First-principles data

oxygen-vacancy–hydrogen complex near the interface of an amorphous Al2O3 film on amorphous SiO2, 0.6 Å into the a-Al2O3 from interface 1 by DFT-r2SCAN (remark: one site in one model; one charge is only metastable; the passivant doesn't stay bonded at the defect; includes a wider rearrangement of the stack; its depth differs with its charge; the same calculation in HSE06 missed its lab check) → transition level above valence band of amorphous Al2O3 (+2/+1) -2.11 eV